DFT results

formula	space group	case	method	result
hexagonal Hf₄C₂SbP	P-6m2	-	r2SCAN	ab-plane electron-phonon resistivity at 300 K 47.73 μΩ cm; phonon-limited resistivity along the c axis at 300 K 541.6 μΩ cm; λ_e-ph 0.850; electronic mean free path ℓ at 300 K 3.132 nm
tetragonal ZnCN₂	I-42d	-0.5% uniaxial strain parallel to [110]	r2SCAN	total energy per atom referenced to zero strain 0.056 meV per atom; uniaxial normal stress (compression negative) -0.275 GPa